hafnium trisulfide (HfS3) (P21/m), S-site F, Wyckoff 2e, x = 0.74, y = 0.25, z = 0.45
functional: HSE06 hybrid DFT
remark: further charges may be stable
trap level Et − Ev (+1/0): 1.87 eV
trap depth Ec − Et (+1/0): 0.10 eV

ScTiFe4 (F-43m), (1 1 0) slab, terminated by 2 Fe, with ScTiFe2 beneath and, on the other side, ScTiFe2-terminated, with 2 Fe beneath
functional: r2SCAN meta-GGA
mean surface energy γ: 2.43 J/m2
average tensile surface stress (τ11 + τ22)/2: 1.2 N/m

Si2(CN2)N2 (Aea2), H at an interstitial site
functional: r²SCAN with HSE06 band edges
trap level Et − Ev (+1/-1): 2.77 eV
trap depth Ec − Et (+1/-1): 3.01 eV

ordered Sc0.25Ga0.75N (Cm), neutral Ga vacancy, Wyckoff 2a, (x, y, z) = (0.75, 0, 0.42), Ga-rich chemical potentials
functional: r2SCAN meta-GGA
formation energy of the unrelaxed defect: 8.01 eV
change in total magnetic moment: 3 μ_B

Rh3Ga5 (P-1), (0 0 1) slab, terminated by a half-occupied layer of Ga, with RhGa beneath and, on the other side, terminated by a half-occupied layer of Ga, with Rh beneath
functional: r2SCAN meta-GGA
mean surface energy γ: 1.47 J/m2
average tensile surface stress (τ11 + τ22)/2: 1.6 N/m

RhP3 (Im-3), (110) surface, ending in half a plane of P over 2 P
functional: r2SCAN meta-GGA
work function φ: 4.96 eV

delafossite YCuO2 (R-3m), O-site C, optimal growth conditions for forming the defect
functional: r²SCAN with HSE06 band edges
formation energy (EF = Eg/2): 8.50 eV

Cu2MgSiTeSe3 (Cm), Se vacancy, at (0.89, 0, 0.74), Wyckoff 2a
functional: DD-RSH-CAM
remark: further charges may be stable
trap level Et − Ev (+2/0): 0.38 eV
trap depth Ec − Et (+2/0): 1.89 eV

BaMgF4 (Cmc21), Li on Mg's site
functional: r²SCAN with HSE06 band edges
number of unpaired electrons per defect of charge +1: 0.00
number of unpaired electrons per defect of charge 0: 1
number of unpaired electrons per defect of charge -1: 0.00

Ba4Bi2O (I4mm), interstitial H, in the growth that favours it most
functional: r²SCAN+rVV10 with HSE06 band edges
formation energy (EF = Eg/2): 1.00 eV

ordered Mg0.75Zn0.25O (Cm)
functional: r2SCAN meta-GGA
cell volume per atom: 11.8 Å^3/atom

D022 TaNi3 (I4/mmm), (101) surface, ending in half a plane of Ni over Ni and Ta
functional: r2SCAN meta-GGA
change in distance of the outermost Ni atoms from the slab midplane on relaxation: -0.15 Å

Ba2MgGa2P4 (C2/m), Mg-site Li
functional: HSE06 hybrid DFT
trap level Et − Ev (+1/-1): 0.60 eV
trap depth Ec − Et (+1/-1): 0.31 eV

HgCd4Se5 (R3m), (11-20) surface, ending in HgCd4Se5 over HgCd4Se5, from the bulk band edges
functional: r²SCAN+rVV10
ionization energy: 5.78 eV

CoNbTe2 (Cmce)
functional: r²SCAN+rVV10
formation energy per atom: -0.37 eV atom⁻¹

Zn5Se4S (R3m), S vacancy, in the growth that favours it most
functional: r²SCAN with HSE06 band edges
remark: further charges may be stable
formation energy (EF = Eg/2): 1.87 eV

Lu2MoO6 (I-42m), (1 0 3) slab, O-terminated, with O and Lu beneath, from the bulk band edges
functional: HSE06 hybrid DFT
E_vac − E_CBM: 3.51 eV

Ti8ON4 (P-4m2), (0 0 1) slab, Ti2N-terminated, with Ti beneath and, on the other side, Ti-terminated, with O beneath
functional: r2SCAN meta-GGA
mean surface energy γ: 1.77 J/m2
average tensile surface stress (τ11 + τ22)/2: 2.8 N/m

BaSn3O4 (P-62c), (11-20) surface, ending in Sn over Sn and 2 O, from the bulk band edges
functional: HSE06 hybrid DFT
ionization energy: 5.46 eV

silicon pyrophosphate (SiP2O7) (P63/m), (0001) slab, terminated by a half-occupied layer of Si, with 3 O beneath
functional: r2SCAN meta-GGA
calculated surface bandgap Eg: 5.38 eV

Sr2MnSb2 (Pnma), (0 1 0) slab, Sr2MnSb2-terminated, with SrSb beneath, from the bulk band edges
functional: HSE06 hybrid DFT
E_vac − E_CBM: 2.85 eV

Ba2In5P5 (Pnma), In vacancy, 4c position, (x, y, z) = (0.33, 0.25, 0.97), growth chemical potentials minimizing the defect's E_form
functional: r²SCAN+rVV10 with HSE06 band edges
formation energy at the VBM for charge state -3: 2.75 eV

hilgenstockite (TTCP), (1 0 0) slab, terminated by Ca (out of CaO), with Ca, O (out of CaO), 2 O and O beneath
functional: r2SCAN meta-GGA
surface energy: 0.91 J/m2

Bi3AsTe3 (P21/m), (0 0 1) slab, Te-terminated, with BiTe beneath
functional: r²SCAN+rVV10
mean of the two principal surface stresses (tension positive): 0.0 N/m